DFT results

* TiSe2, atomically thin sheet: HSEsol E_vac − E_VBM 5.38 eV
* (100)-oriented ordered In0.4Al0.6N surface (C2, no. 5), 3.6 Å film: HISS E_vac − E_VBM 5.26 eV
* CuSO4 (P21/m), sheet, 2 layers: rVV10 (remark: not the ground state) E_vac − E_VBM 7.37 eV
* (11-20)-oriented Ga4NP3 surface (P3m1, no. 156), 9.2 Å film: WC E_vac − E_VBM 5.30 eV
* (100)-oriented TaScO4 surface (Pmn21, no. 31), 5.9 Å film: rMS-RPBEl E_vac − E_VBM 6.76 eV
* GaAl3As3Sb (P3m1), (11-20) surface, 8.2 Å film: HSE06 hybrid DFT E_vac − E_VBM 5.60 eV
* Li2KSb, thin film exposing the (010) face, about 14 Å thick (on the ordered crystal's own axes): TM E_vac − E_VBM 3.05 eV
* Ga2Te5 (Cmc21, no. 36), atomically thin sheet, 1 layer: PBEsol+D3 E_vac − E_VBM 4.79 eV